Computed values

Calculations on a native N interstitial (Nᵢ) in wurtzite gallium mononitride (charge 0, spin 1/2, about Cs symmetry, nucleus: Ga with 4 N at 1.88 to 1.94 Å, 1.88 Å from the atom with the most spin) with DD-PBE0 on HSE06 geometries (remark: the isotropic part lacks core polarization) yield a ⁶⁹Ga isotropic hyperfine coupling of -72.2 MHz and a dipolar hyperfine coupling T(⁶⁹Ga) (A∥ = A_iso + 2T) of -1.71 MHz.

With HSE06, we obtain for a Ga monovacancy neighboring a N dopant on an As site (V(Ga)–N(As)) in zinc-blende gallium monoarsenide (charge -2, spin 1/2, about C1 symmetry, nucleus: Ga with 4 As at 2.44 to 2.47 Å, 2.44 Å from the atom with the most spin) (remark: the isotropic part lacks core polarization) a ⁶⁹Ga isotropic hyperfine coupling of -38.7 MHz and a dipolar hyperfine coupling T(⁶⁹Ga) (A∥ = A_iso + 2T) of 2.31 MHz.

With DD-PBE0 on HSE06 geometries, we obtain for a native O interstitial neighboring a Si dopant on a Ga site (Oᵢ–Si(Ga)) in β-gallium sesquioxide (charge 0, spin 1/2, on the Ga site with 4 O at a mean 1.84 Å, about C1 symmetry, nucleus: Ga with 6 O at 1.93 to 2.10 Å, 2.49 Å from the atom with the most spin) (remark: this charge is never the stable one; the isotropic part lacks core polarization) a ⁶⁹Ga isotropic hyperfine coupling of -37.8 MHz and a dipolar hyperfine coupling T(⁶⁹Ga) (A∥ = A_iso + 2T) of -1.51 MHz.

With HSE06, we obtain for a Mn dopant on a Ga site (Mn(Ga)) in indium gallium zinc oxide (InGaZnO₄) [P2/m, monoclinic] (Ga and Zn ordered in rows, charge +1, spin 3/2, about Cs symmetry, nucleus: Ga with 4 O at 1.88 to 1.90 Å, 3.15 Å from the atom with the most spin) (remark: the isotropic part lacks core polarization) a ⁶⁹Ga isotropic hyperfine coupling of 13.0 MHz and a dipolar hyperfine coupling T(⁶⁹Ga) (A∥ = A_iso + 2T) of 1.12 MHz.

Calculations on a P monovacancy neighboring a Ga monovacancy (V(P)–V(Ga)) in zinc-blende gallium monophosphide (charge -3, spin 1/2, about Cs symmetry, nucleus: Ga with 4 P at 2.35 to 2.37 Å, 3.98 Å from the atom with the most spin) with DD-PBE0 on HSE06 geometries (remark: the isotropic part lacks core polarization) yield a ⁶⁹Ga isotropic hyperfine coupling of 132 MHz and a dipolar hyperfine coupling T(⁶⁹Ga) (A∥ = A_iso + 2T) of 5.35 MHz.